formula  space group  theory  volume [Å³ per atom]
Sr2LaTaO6  R-3  DFT (r2SCAN)  15.2